DFT results

cubic cobalt monoaluminide (CoAl) in Pm-3m, cubic, in tension along [100], other stresses relaxed / DFT-r2SCAN (remark: run without spin, though a magnetic state lies lower at the highest stress; past the first instability in r2SCAN) / distance between the Co-Co neighbours that the load stretches most (at 57.5% tensile strain): 4.441 Å / distance between the Co-Co neighbours that the load stretches most (at 60% tensile strain): 4.512 Å / distance between the Co-Co neighbours that the load stretches most (at 62.5% tensile strain): 4.582 Å / distance between the Co-Co neighbours that the load stretches most (at 65% tensile strain): 4.653 Å / distance between the Co-Co neighbours that the load stretches most (at 67.5% tensile strain): 4.723 Å / distance between the Co-Co neighbours that the load stretches most (at 70% tensile strain): 4.794 Å